InSb (110) (F-43m)/Ge (110) (Fd-3m) interface | r2SCAN+rVV10 with HSE06 band edges | valence offset (film less substrate) -0.398 eV | conduction offset (film less substrate) -0.980 eV; vs lab value: the interface of Ge with InSb: valence band offset 0 eV (in size), conduction band offset 0.5 eV (Ge's edge is the higher, (110) face, amorphous Ge on InSb(110), photoemission)
K2Se (111) (Fm-3m)/BaTe3 (101) (P-421m) interface | r2SCAN+rVV10 with HSE06 band edges | valence offset (film less substrate) -0.429 eV | conduction offset (film less substrate) 1.15 eV
HoAuSn (110) (F-43m)/GaAs (110) (F-43m) interface | r2SCAN+rVV10 with HSE06 band edges (remark: 4f levels left out) | valence offset (film less substrate) 0.364 eV | conduction offset (film less substrate) -0.901 eV
SrZnO2 (100) (Pnma)/LuNbO4 (010) (C2/c) interface | r2SCAN+rVV10 with HSE06 band edges | valence offset (film less substrate) 1.28 eV | conduction offset (film less substrate) -0.0692 eV
Cu2ZnSnSe4 (100) (I-4)/Ba2MgWO6 (100) (Fm-3m) interface | r2SCAN+rVV10 with HSE06 band edges | valence offset (film less substrate) 2.13 eV | conduction offset (film less substrate) -1.40 eV
MoS2 (0001) (P63/mmc)/GeO2 (100) (P42/mnm) interface, fit 2 | r2SCAN+rVV10 with HSE06 band edges | valence offset (film less substrate) 3.36 eV | conduction offset (film less substrate) 1.05 eV
HgI2 (001) (P42/nmc)/HfGeO4 (001) (I41/a) interface | r2SCAN+rVV10 with HSE06 band edges | valence offset (film less substrate) 2.65 eV | conduction offset (film less substrate) -1.82 eV
CaCN2 (11-20) (R-3m)/YScO3 (001) (Pnma) interface | r2SCAN+rVV10 with HSE06 band edges | valence offset (film less substrate) 0.490 eV | conduction offset (film less substrate) -0.959 eV
ZnAl2Te4 (100) (I-4)/MoSe2 (0001) (P63/mmc) interface | r2SCAN+rVV10 with HSE06 band edges | valence offset (film less substrate) -0.792 eV | conduction offset (film less substrate) 0.00232 eV
P (010) (Cmce)/AlP (110) (F-43m) interface | r2SCAN+rVV10 with HSE06 band edges | valence offset (film less substrate) 1.46 eV | conduction offset (film less substrate) -0.412 eV
TbVO4 (110) (I41/amd)/ZnO (10-10) (P63mc) interface | r2SCAN+rVV10 with HSE06 band edges (remark: 4f levels left out) | valence offset (film less substrate) -1.53 eV | conduction offset (film less substrate) 0.408 eV
Ge (100) (Fd-3m)/BeO (11-20) (P63mc) interface, fit 2 | r2SCAN+rVV10 with HSE06 band edges | valence offset (film less substrate) 4.56 eV | conduction offset (film less substrate) -4.36 eV
NaHoS2 (10-14) (R-3m)/ZrS3 (001) (P21/m) interface | r2SCAN+rVV10 with HSE06 band edges (remark: 4f levels left out) | valence offset (film less substrate) 1.04 eV | conduction offset (film less substrate) 2.18 eV
P21/c XeF3(010) on P42/mnm TiO2(110) | r2SCAN+rVV10 with HSE06 band edges | valence offset (film less substrate) -0.609 eV | conduction offset (film less substrate) 0.248 eV
WSe2 (0001) (P63/mmc)/SrZnO2 (001) (Pnma) interface | r2SCAN+rVV10 with HSE06 band edges | valence offset (film less substrate) 1.25 eV | conduction offset (film less substrate) -1.19 eV
F-43m TiCoSb(110) on F-43m InAs(110) | r2SCAN+rVV10 with HSE06 band edges | valence offset (film less substrate) 0.0731 eV | conduction offset (film less substrate) 1.18 eV